First-principles data

crystal  system  functional  total IAO charge on the outer water molecules [e]
dication [Ti(C$_5$H$_7$O$_2$)(H$_2$O)$_4$]²⁺ in water  octahedral, doublet, ligand bound by 2 carbonyl O; ligand, in any protonation state: acetylacetonate  ωB97M-V/SMD//B3LYP-D4 with 12 explicit outer waters  0.59
dication [Ga(C$_5$H$_{10}$NO$_2$S)(H$_2$O)$_4$]²⁺ in water  octahedral, singlet, ligand bound by 1 amine N and 1 carboxyl O; ligand, in any protonation state: L-methioninate  ωB97M-V/SMD//B3LYP-D4 with 12 explicit outer waters  0.59
aqueous [TiO(C$_6$H$_4$NO$_2$)(OH)$_3$]²⁻ ion  octahedral, singlet, ligand bound by 1 carboxyl O and 1 ring N; ligand, in any protonation state: picolinate  ωB97M-V/SMD//B3LYP-D4 with 12 explicit outer waters  -0.69
[Hf(C$_6$H$_4$O$_2$)$_2$(H$_2$O)$_3$] (solvent: water)  pentagonal bipyramidal, singlet, ligand bound by 4 phenolic O; ligand, in any protonation state: catecholate  ωB97M-V/SMD//B3LYP-D4 with 12 explicit outer waters  0.07
aqueous [WO$_3$(C$_6$H$_5$O$_3$)(OH)]²⁻ ion  octahedral, singlet, ligand bound by 1 carbonyl O and 1 phenolic O; ligand, in any protonation state: maltolate  ωB97M-V/SMD//B3LYP-D4 with 12 explicit outer waters  -0.69
[Ce(C$_2$H$_4$O$_7$P$_2$)(H$_2$O)$_4$]⁻ in aqueous solution  roughly pentagonal bipyramidal, doublet, ligand bound by 3 phosphoryl O, protonated at alcohol O; ligand, in any protonation state: 1-hydroxyethane-1,1-diphosphonate  ωB97M-V/SMD//B3LYP-D4 with 12 explicit outer waters  -0.30
dication [Zr(C$_3$H$_3$O$_4$)(OH)(H$_2$O)$_4$]²⁺ in water  pentagonal bipyramidal, singlet, ligand bound by 2 carboxyl O, protonated at carboxyl O; ligand, in any protonation state: malonate  ωB97M-V/SMD//B3LYP-D4 with 12 explicit outer waters  0.72
aqueous [Bi(C4H5O6)(H2O)7]²⁺  square antiprismatic, singlet, ligand bound by 1 carboxyl O, protonated at alcohol O ×2 and carboxyl O; ligand, in any protonation state: L-tartrate  ωB97M-V/SMD//B3LYP-D4 with 12 explicit outer waters  0.49
dication [Ir(C$_2$H$_3$O$_2$)(H$_2$O)$_5$]²⁺ in water  octahedral, singlet, ligand bound by 1 carboxyl O; ligand, in any protonation state: acetate  ωB97M-V/SMD//B3LYP-D4 with 12 explicit outer waters  0.70
aqueous [Sr(HSO4)(H2O)7]⁺  square antiprismatic, singlet, ligand bound by 1 sulfuryl O, protonated at sulfuryl O; ligand, in any protonation state: sulfate  ωB97M-V/SMD//B3LYP-D4 with 12 explicit outer waters  0.28